Computed values

SnPb₃Se₂Te₂ (R3m) was studied in N12 (remark: doubtful: it includes the strain energy of another functional's geometry), where its enthalpy of formation equals -0.4 eV per atom.
TlLiMg₃O₄ (Cm) was studied in BEEF-vdW, where its volume equals 13 A^3/atom.